1. cubic PbZrO<sub>3</sub> (Pm-3m), started as Pmmm: DFT-r2SCAN heat of formation -2.71 eV per atom
2. 2H-WSe2 (P63/mmc), -4.5% biaxial strain in the (0001) plane, other dimensions held: GW (G0W0@PBE) calculated minimum direct band gap 1.770 eV [experiment: unstrained WSe2 (2H, P63/mmc): smallest direct gap = 1.71 eV (77 K, A exciton transition energy, exciton binding not added)]
3. cubic Ba<sub>2</sub>HfTiO<sub>6</sub> (Fm-3m): TPSS (remark: doubtful: it includes the strain energy of another functional's geometry) heat of formation -3.34 eV per atom
4. LiFe2ZnAs2 (P4mm): MACE-MPA-0 (machine-learned potential) heat of formation -0.27 eV per atom
5. rhombohedral CdZnSi<sub>2</sub>O<sub>6</sub> (R3), +1% uniaxial strain along [1-100]: CHGNet 0.3.0 (machine-learned potential) volume per atom 10.8 Å^3/atom
6. monoclinic CuAlI<sub>3</sub>Br (Cm), at 1 GPa: rVV10 calculated energy gap 0.41 eV
7. trigonal SnReS<sub>4</sub> (P3m1): rev-vdW-DF2 ρ 5.836 g cm⁻³, average nearest-neighbor distance 2.491 Å, unit-cell edge length a 3.525 Å, cell parameter along the c axis 11.45 Å, mean distance between the rhenium site and the 6 closest atoms 2.432 Å
8. monoclinic GeSi<sub>2</sub>O<sub>6</sub> (C2), +2.4% uniaxial strain along [100]: DFT-PBE volume per atom 13.9 Å^3/atom
9. orthorhombic In<sub>2</sub>O<sub>2</sub>ClBr (Pmm2): DFT (LDA) lowest ω<sub>opt</sub>(Γ) (< 0 if imaginary) 51.32 cm-1
10. monoclinic W₂Mo₂SeSTe₆ (Pm): DFT (LDA) volume per atom 23.1 Å^3/atom
11. hexagonal SiO<sub>2</sub> (P6<sub>4</sub>22): DFT-PBEsol calculated energy gap 5.61 eV [experiment: SiO2 (quartz, P3121): band gap = 9.0 eV (approximate)]
12. rhombohedral Cs<sub>2</sub>FCl (R-3m), -1.2% biaxial strain in the (0001) plane: SevenNet-0 (machine-learned potential) volume per atom 35.1 Å^3/atom